DFT results

* Mg6O5S (P2/m), -1.5% uniaxial deformation along [010]: PBEsol electron effective mass 0.32 m_e
* YInN2 (R-3m): PBE electron effective mass 0.18 m_e
* CuGa2Al3O8 (copper gallium aluminum oxide) (P1): BLYP electron effective mass 0.59 m_e
* GeSi2N4 (Pm), shear strain of +1.5% between the [010] and [100] directions: PBE electron effective mass 0.41 m_e
* Sn3SSe5 (R3), -0.75% equibiaxial strain in (0001): PBE+D3(BJ) electron effective mass 0.30 m_e
* Sr2HfTiO6 (strontium hafnium titanium oxide) (I4/m), at the lattice parameters of Sr2HfZrO6: r2SCAN electron effective mass 0.89 m_e
* CdHgZnSe3 (Imm2): revPBE (remark: doubtful: the gap is so narrow that the bands may be inverted) electron effective mass 0.03 m_e
* AlTiTaO6 (aluminum titanium tantalum oxide) (P42nm): PBEsol+U electron effective mass 1.20 m_e
* CsLuHf2O6 (cesium lutetium hafnium oxide) (Amm2), at 1.5 GPa: revTPSS electron effective mass 1.01 m_e
* PbSnNF (Amm2): LDA electron effective mass 0.21 m_e
* YGa2Al3N6 (yttrium gallium aluminum nitride) (P3m1), +3% equibiaxial strain in (11-20): PBE electron effective mass 0.21 m_e
* In2Ga3P5 (indium gallium phosphide) (R3m): PBEsol electron effective mass 0.11 m_e